Computed values

Crystal; Space group; Case; Functional; Substitutional energy [eV]
Hf1 N5 Ti1 Zr3; I4mm, No. 107; sulfur replacing nitrogen (S_N) (next to 4 Hf and 2 Zr), 1 in 25; SevenNet-0 (machine-learned potential); 1.98
La1 N6 Y5; C2/m, No. 12; hafnium replacing yttrium (Hf_Y) (site 2 of 3), 1 in 20; PBEsol; -0.66